{"formula": "clean Si-Co-Si trilayer-terminated CoSi2(111)", "case": "C atom (bonded to 3 H and N) of intact adsorbed HNEtMe, coverage 0.91 per nm²", "xc": "r2SCAN ΔSCF on r2SCAN+rVV10 geometries", "remark": "its lab check passed, but had no case like this", "C 1s BE (vs. EF, one-point calibration to experiment) [eV]": 286.00}
{"formula": "single Zr atom on unsupported 1H-phase MoSe2 monolayer with one substitutional O at an upper-face Se site", "xc": "RPBE on r2SCAN+rVV10 geometries", "remark": "the same calculation in r2SCAN+rVV10 missed its lab check; a lower state that displaces an atom of the sheet isn't counted", "depth of the deepest binding site below the free-atom energy (positive if bound) [eV]": 3.43, "energy of the most strongly bound site measured from the adatom state on the pristine sheet [eV]": -1.55}
{"formula": "bromine-terminated Si(001)-2×1 surface", "case": "neutral N atom on Si's site, 2.36 nm² cell", "xc": "rev-vdW-DF2//r2SCAN+rVV10", "remark": "r2SCAN+rVV10 missed its lab check; includes a rearrangement of the surface; other bonds change too; the dopant has lost some of that site's bonds", "segregation energy from the ninth to the top atomic layer, negative if favourable [eV]": -0.76}
{"formula": "4H-silicon carbide", "case": "pair made of a beryllium substitutional on silicon and a titanium substitutional on silicon (BeSi–TiSi), in its lowest form at each charge", "xc": "DD-r2SCAN", "remark": "not checked against measurements", "lowest eigenvalue of the elastic dipole tensor in charge state -1, with the Fermi level at the VBM (positive for lattice expansion) [eV]": 5.1, "P2 (principal elastic dipole components ordered P1 ≤ P2 ≤ P3, positive = expansive), q = -1, EF = E_VBM [eV]": 8.0, "largest principal elastic dipole component, q = -1, Fermi level referenced to and set at the VBM (positive sign for lattice dilation) [eV]": 9.1}